amorphous-phase InGaZnO4, O atom (bonded to 1 In and 3 Zn; 2.70 Å from the defect) at an O vacancy holding two H (charge +2; as one H on metal and a hydroxyl; the missing O was bonded to 2 In, 1 Ga and 1 Zn; nearest metals Ga at 2.0 Å, In at 2.2 Å, Zn at 2.5 Å, In at 2.5 Å and Zn at 3.2 Å)
functional: HSE06 on r2SCAN geometries
remark: such values missed their lab check; a learned potential made the glass
¹⁷O quadrupolar coupling constant C_Q: -2.42 MHz